DFT results

DFT (LDA) gives orthorhombic AlGa2N2P (No. 44) (biaxial ε_∥ = -0.5%, (010) plane) an energy relative to the unstrained cell of 0.757 meV/atom and a mean in-plane stress, positive in tension of -1.534 GPa.
PET-OMAD-S (machine-learned potential) gives monoclinic Ti2Al2O7 (No. 15) (under uniaxial strain of +2.25% in the [001] direction, other dimensions fixed) an energy relative to the unstrained cell of 3.537 meV/atom and a uniaxial stress, positive in tension of 4.229 GPa.
rigid-ion Morse (force field) gives delafossite CuScO2 (No. 166) (biaxial ε_∥ = +3%, (11-20) plane) an energy relative to the unstrained cell of 26.03 meV/atom and a mean in-plane stress, positive in tension of 10.19 GPa.
PET-OMAD-S (machine-learned potential) gives MgZrPt4Ga2 (Amm2) (+2% biaxial strain in the (001) plane) (remark: doubtful: the cell isn't fully relaxed) an energy relative to the unstrained cell of 7.273 meV/atom and a mean in-plane stress, positive in tension of 4.152 GPa.
PET-OMAD-S (machine-learned potential) predicts that tetragonal In3AgAu3Sb2 (No. 119) (biaxial ε_∥ = -2%, (110) plane) has an energy relative to the unstrained cell of 3.205 meV/atom and a mean in-plane stress, positive in tension of -1.114 GPa.
DFT (LDA) predicts that Sr4Te3S (Pm-3m) (+1% uniaxial strain along [001]) has an energy relative to the unstrained cell of 0.819 meV/atom and a uniaxial stress, positive in tension of 0.953 GPa.
DFT (r2SCAN) predicts that rhombohedral ordered Cd0.4Zn0.6S0.4Te0.6 (No. 160) (biaxially strained by +2% in the (0001) plane, cell otherwise fixed) has an energy relative to the unstrained cell of 7.197 meV/atom and a mean in-plane stress, positive in tension of 2.230 GPa.
DFT (r2SCAN) gives tetragonal NiCuO2 (No. 98) (biaxial ε_∥ = +3%, (100) plane) (remark: doubtful) an energy relative to the unstrained cell of 12.07 meV/atom.
rigid-ion Morse (force field) predicts that rhombohedral Ti2ZrAl4O12 (No. 148) (uniaxial strain ∥ [11-20]: +3%) has an energy relative to the unstrained cell of 8.016 meV/atom and a uniaxial stress, positive in tension of 8.706 GPa.
hybrid DFT (HSE06) gives rhombohedral Al4PtCoRh2 (No. 166) (biaxial ε_∥ = -2%, (0001) plane) (remark: doubtful) an energy relative to the unstrained cell of 13.21 meV/atom and a mean in-plane stress, positive in tension of -8.274 GPa.
PET-OMat-S (machine-learned potential) gives CrVZrN3 (P3m1) (+0.75% biaxial strain in the (0001) plane) an energy relative to the unstrained cell of 0.964 meV/atom and a mean in-plane stress, positive in tension of 1.984 GPa.
r²SCAN+D3(BJ) gives monoclinic Zr2HfS3Te3 (No. 8) (biaxial ε_∥ = +2.4%, (001) plane) an energy relative to the unstrained cell of 9.819 meV/atom and a mean in-plane stress, positive in tension of 2.475 GPa.
SevenNet-l3i5+D3(BJ) (machine-learned potential) predicts that In2SbAs (P-4m2) (+1% uniaxial strain along [110]) has an energy relative to the unstrained cell of 0.306 meV/atom and a uniaxial stress, positive in tension of 0.316 GPa.
vdW-DF2 gives monoclinic ordered Hg0.6Zn0.4Se (No. 8) (uniaxial strain ∥ [100]: +3%) an energy relative to the unstrained cell of 3.987 meV/atom and a uniaxial stress, positive in tension of 1.435 GPa.
PET-OMat-S (machine-learned potential) gives monoclinic Pb6STe5 (No. 12) (biaxial ε_∥ = -1%, (010) plane) an energy relative to the unstrained cell of 1.388 meV/atom and a mean in-plane stress, positive in tension of -0.677 GPa.
DFT (r2SCAN) gives monoclinic WSe3O12 (No. 5) (uniaxial strain ∥ [001]: -2%) an energy relative to the unstrained cell of 3.358 meV/atom and a uniaxial stress, positive in tension of -5.194 GPa.